MgZn3O4(11-20) surface (space group P3m1), 4.9 Å thick film
functional: vdW-DF
ionization potential (IP): 5.64 eV

PdSeO3, sheet
functional: HSE
ionization potential (IP): 6.73 eV

AlN, slab cut parallel to the (110) plane, ca. 11 Å thick, outermost aluminum exchanged for scandium
functional: GGA-PBEsol
ionization potential (IP): 3.48 eV

TeS3 (space group Im-3m), (111) surface, 9.6 Å film
functional: GGA-PBE
ionization potential (IP): 5.56 eV

In4TeSe2S (space group Cm), sheet, 2 layers
functional: PBE+D3(BJ)
remark: doubtful
ionization potential (IP): 5.31 eV

β-Ge3N4(0001) surface (space group P63/m), 7.7 Å thick film
functional: HSE
ionization potential (IP): 6.77 eV

BiSbSeTe2 (space group R3m), 2D sheet, 2L
functional: rev-vdW-DF2
remark: doubtful
ionization potential (IP): 5.13 eV

monoclinic ZrO2(010) surface, 10.4 Å thick film
functional: DFT-LDA
ionization potential (IP): 3.92 eV

chalcopyrite AgGaSe2 (space group I-42d), (110) surface, 6.4 Å film
functional: HSE06@PBE
ionization potential (IP): 6.45 eV

Cd3HgZnTe5 (space group Cm), (010) surface, 9.1 Å film
functional: GGA-PBE
ionization potential (IP): 5.15 eV

PbSnSTe(11-20) surface (space group R3m), 8.8 Å thick film
functional: HSE06@PBE
ionization potential (IP): 4.86 eV

Al2SeS (space group R3m), sheet, 2 layers
functional: GGA-PBEsol
remark: doubtful
ionization potential (IP): 5.77 eV

InAl2AsSb2(100) surface (space group I-4m2), 4.3 Å thick film
functional: DFT-LDA
ionization potential (IP): 5.04 eV

HInO2(100) surface (space group Pmn21), 6.7 Å thick film
functional: PBE+D3
ionization potential (IP): 6.68 eV

t-Te(0001) surface, 17.9 Å thick film
functional: HSE03
ionization potential (IP): 5.29 eV
experimental value: Te (P3121): ionisation energy 4.9 eV (photoemission threshold)

ScIn3Te4, slab cut parallel to the (100) plane, ca. 8 Å thick, outermost tellurium exchanged for selenium
functional: HSE
ionization potential (IP): 5.73 eV